Calculated properties

Cu₄Al₂InBS₈ [C2] (ε_biax = -0.5% in the (001) plane) was studied in DFT (PBEsol), where its calculated band gap equals 1.34 eV.
Within rMS-RPBEl, Au4Sn2BiSb [P2] is found to have a calculated band gap of 0.00 eV.
CuAsN₂ [I4̄2d] (in the unit cell of CuPN₂) was studied in HSE06 hybrid DFT, where its calculated band gap equals 2.54 eV.
Mg₂ZrTiPt₄Bi₄ [I4̄] was studied in DFT-LDA, where its calculated band gap equals 0.00 eV.
Within r2SCAN meta-GGA, Ag₃CuSe₂ [R32] (remark: doubtful: the gap is so narrow that the bands may be crossed or inverted) is found to have a calculated band gap of 0.09 eV.
CdPtF₆ [P3̄1c] was studied in HSE06 hybrid DFT, where its calculated band gap equals 4.43 eV.
C4H6Cl10Ge4 [P-1] was studied in HISS, where its calculated band gap equals 5.96 eV.
Within r²SCAN+rVV10, Co₂Ga₂Se₅ [P3̄m1] (at a pressure of 4.5 GPa) is found to have a calculated band gap of 0.00 eV.
YGa3 [I4/mmm] was studied in SCAN, where its calculated band gap equals 0.00 eV.
Within r2SCAN meta-GGA, Ni₂S₃ [R3̄] (in the unit cell of Ni₂Se₃) is found to have a calculated band gap of 0.00 eV.
Within r2SCAN meta-GGA, Al₄Si₂SeS [C2] is found to have a calculated band gap of 1.33 eV.
Within vdW-DF2, Nb₈Fe [Fmmm] is found to have a calculated band gap of 0.00 eV.